Calculated properties

LiTiP2S6 (C2), kelvin: 600 by PBEsol+DMFT on the frontier bands at 600 K, paramagnetic -> paramagnet's gap by DMFT on the frontier bands 1.0 eV, paramagnet's lasting local moment along one axis by DMFT on the frontier bands 1 μB, instantaneous local moment along one axis by DMFT on the frontier bands 1 μB
Li11Sb2N7 (P1) by the learned potential PET-MAD, at its own relaxed structure and not DFT's -> volume in a learned potential, at its own relaxed structure 10.42 Å³ per atom, formation energy in a learned potential, at its own relaxed structures -0.443 eV per atom, energy above rivals in a learned potential, at its own relaxed structures 62 meV per atom
CdNiO3 (R-3) by r²SCAN -> magnetic moment 0.00 μB per atom
C15 HfW2 by PBE -> formation energy -0.17 eV per atom